* gallium(III) arsenide, defect pair of a B atom occupying a Ga lattice site and a missing Ga atom, charge 0, spin 3/2, about Cs symmetry, nucleus: As with 4 Ga at 2.45 to 2.47 Å, 8.35 Å from the atom with the most spin: hybrid DFT (HSE06) (remark: the ground state is unsure; rough, as it's sensitive to the k-mesh) ⁷⁵As nuclear quadrupole coupling constant 16.9 MHz, η_EFG 0.12